- surface reaction Al(C₂H₅)F_ads → Al(C₂H₅)_ads + F_ads on RuAl(110), Al/Ru termination: r²SCAN+rVV10//rev-vdW-DF2 (remark: this method puts whole depositions too far uphill; the slab's lower magnetic state isn't used) ΔrE for separately adsorbed species 0.67 eV
- H/In₂O₃(111) (bixbyite, 20.3 atoms nm⁻² adsorbed on the clean surface), reaction 1/2 H2(g) → H(surface), A = 1.78 nm² per surface cell: rev-vdW-DF2//r²SCAN+rVV10 (remark: not checked against measurements; a rebuilt layer, which a real surface needn't reach; electrons probably enter the slab's conduction band, so it's sensitive to the cell and method) mean reaction energy between 13.5 nm⁻² and this coverage 0.32 eV
- interstitial H in amorphous Ga2O3, 180-atom sample no. 8, Fermi level at the conduction band minimum, against ½H2: HISS (remark: a learned potential made the glass; not checked against measurements) ΔEf of the most stable configuration among the sites, q = +1 0.36 eV, energy of formation at the most favourable site as a hydroxyl group with two neighbouring trapped electrons (charge -1) -0.02 eV
- Si-terminated ZrSi₂(021) slab with one Ta atom substituted for Si in its uppermost atomic plane, c < a < b setting: BEEF-vdW on rescaled rev-vdW-DF2 geometries (remark: the same calculation in rev-vdW-DF2 missed its lab check on pure metals) substitution energy E_sub (Ta on the Si site, elemental solid reference states) 2.80 eV, segregation energy E_seg with respect to the same type of site at a depth of 5.6 Å (negative if this site is favoured) 0.89 eV
- tetragonal strontium titanium trioxide, Mn_Ti defect, total spin moment of 3 μB in the 0 charge state and 4 μB in the -1 charge state: HISS (remark: depends on the cell's size; may include a distortion of the host itself) configuration-coordinate difference ΔQ between the q = 0 and q = -1 equilibrium geometries 2.65 amu^½ Å, maximum atomic displacement between charge states 0 and -1 0.24 Å
- amorphous Si3N4 with 4.3 NH2 and 4.3 NH per nm², band of the antisymmetric deformation of CH3 bonded to N (12 modes per cell) at the reacting site after the step N-H* + Hf(NMe2)4 → N-Hf(NMe2)3* + HNMe2, 1.2 nm² cell: DFT (PBEsol) (remark: not checked against measurements; one small patch, and a learned potential made the glass; the product may have lower forms; rough, from few k-points) IR intensity per cell summed over both in-plane directions 87 km/mol
- corundum (aluminum(III) oxide), Irᵢ defect, charge +2, spin 1/2, about Ci symmetry, nucleus: Ir with 6 O at 2.03 to 2.22 Å and 2 Al at 2.29 Å, part of the defect and with the most spin: r²SCAN on HSE06 geometries local spin population from Voronoi analysis 0.649 electrons
- Ge(100)-(2×1), with one H on each dimer atom, C atom (in C2H6Ga; bonded to 3 H and Ga; one of 2 alike) of the adsorbed product of the step Ge-H* + GaMe3 → Ge-GaMe2* + CH4, coverage 0.78 per nm²: r²SCAN ΔSCF on r²SCAN+rVV10 geometries (remark: not checked against measurements; the product may have lower forms) chemical shift ΔEb of the C 1s core level relative to C with 3 H and one Ga as bonded neighbours in an isolated Ga(CH3)3 molecule -1.17 eV, initial-state effect on the C 1s BE shift relative to the C atom bonded to 3 H and Ga in GaMe3 vapor 0.62 eV, ΔBE_final(C 1s) vs. gas-phase GaMe3, C with 3 H and Ga neighbours -1.79 eV
- Ni/Fe(100) (single adatom): RPBE nearest-neighbour distance to Fe at the preferred adsorption site 2.42 Å, height above the topmost atom of the clean surface at the most stable adsorption site 1.35 Å, Bader charge at the lowest-energy site -0.36 e, absolute Hirshfeld spin moment of the adatom at its most stable site 1.08 μB
- anatase TiO₂(001) with a terminal hydroxyl coverage of 4.7 OH/nm², reaction O-H* + Ti(OtBu)4 → O-Ti(OtBu)3* + tBuOH (first ligand exchange), lateral cell area of 1.28 nm²: r²SCAN+rVV10 (remark: not checked against measurements; crowded by its periodic images) energy of adsorption before reaction, with negative values for bound states -1.33 eV
- an O vacancy near the interface of orthorhombic HfO2(100) on amorphous SiO2, 5.7 Å into the amorphous SiO2 from interface 1, at a site bonded to 2 Si: hybrid DFT (HSE06) (remark: one site in one model; this method missed its lab check) A_iso(29Si) of the atom with the highest spin population, q = -1 -1076.1 MHz
- MoP (molybdenum monophosphide) in P6̄m2, free-standing 0.65 nm thick (11-20) film, 4 layers of atoms, upper face decorated with ordered nitrogen adatoms at an areal density of 5.6 nm⁻²: PBEsol on rescaled r²SCAN geometries (remark: functionals differ widely on its moments) DOS at EF per conductor atom 0.983 states/(eV atom)
- an extra Sb atom in amorphous La2O3, charge 0, mean over cells' lowest sites: HSE06 on r²SCAN geometries (remark: not checked against measurements; a learned potential made the glass; the glass settled further in some cells; this method may prefer other sites) solution energy relative to a free Sb atom -1.52 eV
- reaction Ir(EtCp)(chd)* → Ir(chd)* + (EtCp)* on Ir(211) precovered with 7.7 O per nm², 1.82 nm² cell, chd: 1,3-cyclohexadiene: optB88-vdW//rev-vdW-DF2 (remark: the same calculation in rev-vdW-DF2 missed its lab check on clean surfaces' barriers; an adsorbate's ring lies on the surface, and has nearly left its metal; the barrier may be too high, as the path starts above the reactants' lowest state) Ea from the adsorbed reactant 0.44 eV
- adsorbed HCHO on Rh(111) with preadsorbed Cl at 6.0 atoms/nm², lateral cell area: 1.01 nm²: rev-vdW-DF2 net Bader charge of the adsorbate 0.02 e, adsorbate-induced work function change -0.57 eV, highest harmonic vibrational frequency of the adsorbate 2998 cm-1
- C interface diffusion at the Cu(111) ∥ Mo(110) CSL interface, coincidence lattice with 10:8 surface cells, θ = 5.3°, ε(Mo) = 0.3%, -1.7%: RPBE (remark: the same calculation in r2SCAN missed its lab check; an idealized interface) sum of migration energy along [1̄01] and any defect formation energy 0.98 eV, sum of migration energy along [12̄1] and any defect formation energy 1.22 eV, minimum activation energy over directions, referenced to bulk diffusion -0.08 eV, activation energy in the easiest direction minus the bulk value, plus the segregation energy -2.17 eV
- Zn_Rh at the Σ5 (310)[001] STGB of CsCl-type RhAl, Rh-site substitution at the loosest site, GB area per solute 0.84 nm²: DFT (r2SCAN) (remark: not checked against measurements) E_seg vs. substitutional solute in bulk RhAl (E_seg < 0: segregation favored) -0.96 eV
- Al₂SbAs in P4̄m2, Crᵢ defect, ordered phase of the alloy: r²SCAN+rVV10 with HSE06 band edges (remark: a lower state may be missing; such peaks were too low in GaN) PL band maximum ħω_max for radiative capture of a CBM electron in charge state +2 0.88 eV
- non-crystalline In–Ga–Zn oxide with [In]:[Ga]:[Zn] = 2:1:1, O atom (bonded to 3 In, 1 Ga and 1 Zn at 1.90 to 2.60 Å), defect-free, melt-quenched sample 8: HSE06 on r²SCAN geometries (remark: such values missed their lab check; a learned potential made the glass; the sign means little, as η is near 1) NQCC C_Q for ¹⁷O 1.65 MHz
- 4H-SiC in P63mc, As on Si's site next to Ti on Si's site, 4H polytype, charge 0, spin 1/2, on the hexagonal site of Si and the quasi-cubic site of Si, about Cs symmetry, nucleus: Ti with 4 C at 2.01 to 2.13 Å, part of the defect and with the most spin: PBEsol on HSE06 geometries local spin population from Voronoi analysis 0.612 electrons
- GaAlAs2 (P-4m2) with S on 3.12% of the As sites (6.8×10²⁰ cm⁻³), ordered alloy, periodic array of neutral dopants, at the undoped r2SCAN lattice, no spin-orbit coupling: DFT (r2SCAN) (remark: the same calculation in HSE06 missed its lab check) Moss–Burstein shift from rigid-band filling of the pure host to the same electron concentration 0.374 eV, optical mass for the same number of electrons added to the frozen bands of the undoped host 0.329 mₑ, ħω_p (unscreened, undoped host in the RBA, equal electron density) 1.69 eV
- gas-phase ion-pair formation e⁻ + Ta(NtBu)(NMe2)3 → Ta(NtBu)(NMe2)2⁻ + NMe2⁺ (rearranged) + e⁻: B2GP-PLYP-D3(BJ)//ωB97X-D3(BJ) (remark: not checked against measurements) reaction threshold energy from thermochemistry at 0 K 9.31 eV
- low quartz (silicon(IV) oxide), N_O-Sn_Si, global-minimum configuration found for each charge state: DD-r²SCAN (remark: its two charges lie on unlike sites or axes; not checked against measurements) trap level Et − Ev (0/-1) 5.53 eV, pressure dependence of the (0/-1) level above EV, d(ET − EV)/dP 14 meV/GPa, linear pressure coefficient of E_CBM − ε(0/-1) 115 meV/GPa
- non-crystalline In–Ga–Zn oxide with [In]:[Ga]:[Zn] = 3:2:1, Ga atom (bonded to 5 O; 3.70 Å from the defect) at an O vacancy holding one H (charge +1; as H on metal; the missing O was bonded to 2 In, 1 Ga and 1 Zn; nearest metals Ga at 1.9 Å, Zn at 2.1 Å, In at 2.3 Å, In at 2.7 Å and In at 3.2 Å): HSE06 on r²SCAN geometries (remark: such values missed their lab check; a learned potential made the glass) ⁷¹Ga C_Q 27.1 MHz
- amorphous InGaZnO₄ quenched at 3 K/ps, O atom (neighbours Ga at 1.86 Å (which has 5 O), In at 2.10 Å (5 O), In at 2.10 Å (5 O); 2.57 Å from the defect) at an O vacancy (charge 0; the missing O was bonded to 3 In and 1 Zn; nearest metals In at 1.4 Å, In at 2.0 Å, In at 2.7 Å, Zn at 2.7 Å and Ga at 3.1 Å), spectrum broadened by 1 eV, photon energies calibrated using the experimental ZnO peak: LAK with a full core hole on r²SCAN geometries (remark: not checked against measurements; a learned potential made the glass; it may ionize in a larger cell) O K-edge XAS peak cross-section (1st of 3 peaks) 0.68 Mb, X-ray absorption cross-section σ at the 2nd of 3 O K-edge peaks 0.74 Mb, O K-edge absorption cross section at the 3rd of 3 peaks 0.73 Mb
- an isolated pair of neutral Lu atoms, lowest electronic state found, relative to the separate atoms: scalar-relativistic LDA (remark: not checked against measurements) interaction energy ΔE_int at 1.5 Å 23.66 eV, interaction energy ΔE_int at 1.6 Å 15.06 eV, interaction energy ΔE_int at 1.8 Å 5.844 eV, interaction energy ΔE_int at 2 Å 1.850 eV, interaction energy ΔE_int at 2.2 Å 0.115 eV, interaction energy ΔE_int at 2.4 Å -0.991 eV
- amorphous indium-gallium oxide (1:1 In:Ga), Ga atom (neighbours O at 1.82, 1.83, 1.88 and 1.90 Å; nearest metal Ga at 2.84 Å; 2.56 Å from the defect) at interstitial H (charge +1; as a hydroxyl; nearest metals Ga at 2.4 Å, Ga at 2.5 Å, Ga at 2.5 Å, Ga at 2.6 Å and In at 3.2 Å): HSE06 on r²SCAN geometries (remark: such values missed their lab check; a learned potential made the glass) ⁷¹Ga C_Q 19.1 MHz, EFG asymmetry parameter η 0.45
- amorphous indium-zinc oxide (1:1 In:Zn), Zn atom (neighbours O at 1.91, 1.95 and 1.99 Å; H at 1.64 Å; nearest metal Zn at 2.62 Å; 1.64 Å from the defect) at interstitial H (charge -1; as H on metal; nearest metals Zn at 1.6 Å, Zn at 1.7 Å, In at 3.3 Å, Zn at 3.5 Å and In at 3.6 Å): LAK on r²SCAN geometries (remark: such values missed their lab check; a learned potential made the glass; usually not the lowest form at this charge) ⁶⁷Zn quadrupole coupling C_Q (eQV_zz/h) 13.5 MHz, EFG asymmetry parameter η 0.67
- dimerized (100) surface of Si₀.₅Ge₀.₅ with (2×1) periodicity and one chlorine atom adsorbed on each dimer atom, C atom (in C4H10Ga; bonded to 2 H, C and Ga; one of 2 alike) of reacted GaEt3 (split into C4H10ClGa (with Cl from the slab, on Cl) and C2H5 (on Ge)), adsorbed at a surface density of 0.82 × 10¹⁴ per cm²: r²SCAN on r²SCAN+rVV10 geometries (remark: one random arrangement of the alloy; other products may be lower) Bader charge on C in the ground state -0.33 e, C Bader charge (core-hole state, incl. hole charge) -1.20 e, gain in QTAIM electron population of the adsorbate due to the core hole (exaggerates the charge transfer) 0.17
- polar orthorhombic (Pca21) ZrO2 with La on 6.25% of the cation sites and compensating vacancies on 1.56% of the O sites, (111) film at 0% biaxial strain, one quasi-random Zr30La2O63 cell, uniform polarization reversal with the polar and spacer layers swapping roles: r²SCAN+rVV10 (remark: not checked against measurements) energy barrier for polarization reversal 36.6 meV per formula unit, relative energy of the reversed state (initial state = 0, dopants not redistributed) 27.2 meV per formula unit, Ps = ΔP/2 along the c axis 45.4 μC cm⁻², OOP spontaneous polarization 26.4 μC cm⁻²
- amorphous indium-gallium oxide (2:1 In:Ga), O atom (bonded to 2 In and 1 Ga; 3.81 Å from the defect) at interstitial H (charge -1; as a hydroxyl; nearest metals In at 2.5 Å, Ga at 2.7 Å, In at 2.8 Å, In at 2.8 Å and Ga at 2.9 Å): DFT (r2SCAN) (remark: not checked against measurements; a learned potential made the glass; it may ionize in a larger cell; metals trap two of the electrons, and in HSE06 such forms are almost never as stable as charge +1; includes a lasting rearrangement of the glass; without the cell's charged background, about 0.2 eV higher per unit of positive charge; with the core hole its sign may differ) ΔEB(O 1s, initial state) with respect to the pristine-film O average -0.15 eV, initial-state contribution to the O 1s binding energy shift, referenced to the same atom with no defect present 0.20 eV
- A-type lanthanum sesquioxide, Cu_La defect, charge +1, spin 1/2, about C1 symmetry, nucleus: La with 7 O at 2.26 to 2.80 Å, 2.75 Å from the atom with the most spin: hybrid DFT (HSE06) (remark: a lower, rearranged state exists; the isotropic part lacks core polarization) ¹³⁹La A-tensor principal component (smallest in magnitude) -10.9 MHz, intermediate-magnitude principal value of the HFC tensor A(¹³⁹La) -12.6 MHz, lanthanum-139 principal hyperfine constant Azz (largest in magnitude) -16.3 MHz